Simulation summary

With AFQMC, we obtain for orthorhombic Al2AsGaP2 in Imm2, no. 44 a cohesive energy of 3.991 eV/atom.
With AFQMC, we obtain for monoclinic AgC2CuN2O2 in C2/m, no. 12 a cohesive energy of 4.177 eV/atom.
With AFQMC, we obtain for trigonal MgO6P2 in P-31m, no. 162 a cohesive energy of 5.225 eV/atom.
With AFQMC, we obtain for trigonal Al3As3InSb in P3m1, no. 156 a cohesive energy of 3.572 eV/atom.
With AFQMC, we obtain for SrIn2Se4 in I422 a cohesive energy of 3.615 eV/atom.
Calculations on tetragonal BeCa3O4 in I-42m, no. 121 with AFQMC yield a cohesive energy of 5.338 eV/atom.
With AFQMC, we obtain for tetragonal H2NNa in P-421m, no. 113 a cohesive energy of 3.071 eV/atom.
With AFQMC, we obtain for monoclinic GeMgO8P2 in C2/m, no. 12 a cohesive energy of 5.282 eV/atom.